Computed values

We ran CAM-B3LYP on Li$_3$Ga$_2$N$_3$ (space group P6$_3$mc, hexagonal) and found that its calculated band gap by CAM-B3LYP is 5.22 eV.